Simulation summary

G0W0@ωB97X-D3(BJ)//ωB97X-D3(BJ) predicts that gaseous GeMe4 (name: tetramethylgermane) (remark: not checked against measurements) has a BE of occupied level 6 (levels counted from the highest, degeneracies grouped) of 21.9 eV and a BE of occupied level 7 (levels counted from the highest, degeneracies grouped) of 23.0 eV.